First-principles data

Compound	Case	Functional	Remark	Result
nitrogen–palladium neutral-atom pair in isolation	head-on approach along the lowest potential curve found, at the stated c.m. energy	scalar-relativistic Hartree-Fock	not checked against measurements	classical turning point at 3000 eV 0.2793 Å
bare W(110) surface	reaction MoO2Cl2 → MoO2Cl* + Cl* at a full inhibitor layer of pyridine (bound by pyridine → C5H4N* + ½ H2; 4.7 per nm²), lateral cell area: 1.48 nm²	r²SCAN+rVV10	not checked against measurements; other bonds change too; the inhibitors move aside, over an unknown barrier	reaction energy before product desorption, relative to the separated reactants -2.23 eV
zinc blende Al0.75Sc0.25N with In on 16.7% of the cation sites	stress-free, one quasi-random Al28Sc12In8N48 cell	DFT (LDA)	not checked against measurements	relative energy with respect to the wurtzite phase 74.5 meV per formula unit
In2Rh3S2 shandite	after r2SCAN structural relaxation	LAK	-	Fermi velocity averaged over the Fermi surface 4.05 ×10⁵ m/s
vacant O site in amorphous Ga–Zn oxide (Ga:Zn = 5:1)	174-atom supercell, sample 2	DFT-HSE06	a learned potential made the glass; not checked against measurements	migration energy for long-range transport measured from the global-minimum site, charge state +2 1.76 eV
reaction CH4* → CH3* + H* on Al-terminated RuAl(100) precovered with 5.6 CH3 per nm²	simulation cell of 1.07 nm² in the surface plane	RPBE//rev-vdW-DF2	not checked against measurements; the layer rearranges into a higher form than its reference, and a lower one may exist	reaction energy E_rxn, non-interacting separate adsorbates 0.82 eV
an isolated pair of neutral Xe and Ba atoms	lowest electronic state found, positive if the Ba end is positive	scalar-relativistic r²SCAN	-	net electric dipole at a pair distance of 1.4 Å 0.04 D; net electric dipole at a pair distance of 1.5 Å -0.65 D; net electric dipole at a pair distance of 1.6 Å -0.07 D; net electric dipole at a pair distance of 1.8 Å 0.56 D; net electric dipole at a pair distance of 2 Å 0.80 D; net electric dipole at a pair distance of 2.2 Å 0.46 D
non-crystalline SiO2 carrying 4.1 OH per nm² of surface	N atom (in a molecule with no bond to the surface; bonded to H and 2 C) of intact adsorbed pyrrole, surface coverage 0.69 nm⁻²	r²SCAN+rVV10	one small patch, and a learned potential made the glass; the surface is metastable, as it has a lower form	N–H bond length 1.01 Å; N–C bond length 1.36 Å; vertical offset Δz from the highest non-H atom of the pre-adsorption surface -0.8 Å